DFT results

With r2SCAN molecular dynamics, we obtain for a recoiling Ga atom in InGaAs2 (CuAu-ordered zinc blende structure, bonded to 4 As, 144-atom cell at 0 K, kicked along [0.79 -1 -0.08], 30° from pointing at a bonded neighbour, on a line that passes 0.6 Å from the Ga atom 4.1 Å ahead, one trajectory after a recoil of 13.1 eV) a potential energy increase ΔU with respect to the ideal lattice after 6.77 fs of 0.79 eV, a potential energy increase ΔU with respect to the ideal lattice after 8.7 fs of 1.36 eV, a potential energy increase ΔU with respect to the ideal lattice after 12.72 fs of 2.95 eV, a potential energy increase ΔU with respect to the ideal lattice after 17.13 fs of 4.59 eV, a potential energy increase ΔU with respect to the ideal lattice after 27.78 fs of 3.56 eV and a potential energy increase ΔU with respect to the ideal lattice after 39.45 fs of 3.69 eV. Calculations on the N PKA in BN (F-43m) (bonded to 4 B, 184-atom cell at 0 K, kicked about 3° off [100], 52° from pointing at a bonded neighbour, on a line that passes 0.2 Å from the N atom 3.6 Å ahead, one trajectory after a recoil of 29.7 eV) with PBEsol on r2SCAN geometries (remark: not checked against measurements) yield a trajectory's peak potential energy above that of the defect-free crystal of 23.46 eV. Calculations on the Sb PKA in Sb2Te3 (tetradymite structure, bonded to 6 Te, 140-atom cell at 0 K, at r2SCAN+rVV10's lattice, kicked about 3° off the line of one of its bonds, towards that neighbour, 3° from pointing at a bonded neighbour, 54° from the c axis, on a line that passes 0.1 Å from the Te atom 3.0 Å ahead, one trajectory after a recoil of 14.3 eV) with r2SCAN molecular dynamics yield a potential energy increase ΔU with respect to the ideal lattice after 7.56 fs of 0.38 eV, a potential energy increase ΔU with respect to the ideal lattice after 9.96 fs of 0.74 eV, a potential energy increase ΔU with respect to the ideal lattice after 17.44 fs of 3.26 eV, a potential energy increase ΔU with respect to the ideal lattice after 23.12 fs of 6.37 eV, a potential energy increase ΔU with respect to the ideal lattice after 34.91 fs of 5.61 eV and a potential energy increase ΔU with respect to the ideal lattice after 51.77 fs of 1.87 eV. With r2SCAN molecular dynamics, we obtain for the Ga PKA in gallium phosphide GaP (F-43m) (bonded to 4 P, 144-atom cell at 0 K, kicked about 3° off [111], 3° from pointing at a bonded neighbour, on a line that passes 0.1 Å from the P atom 2.4 Å ahead, one trajectory after a recoil of 14.3 eV) a potential energy increase ΔU with respect to the ideal lattice after 6.63 fs of 1.43 eV, a potential energy increase ΔU with respect to the ideal lattice after 8.52 fs of 2.51 eV, a potential energy increase ΔU with respect to the ideal lattice after 12.66 fs of 5.14 eV, a potential energy increase ΔU with respect to the ideal lattice after 17.6 fs of 5.28 eV, a potential energy increase ΔU with respect to the ideal lattice after 25.84 fs of 3.85 eV and a potential energy increase ΔU with respect to the ideal lattice after 38.61 fs of 6.71 eV.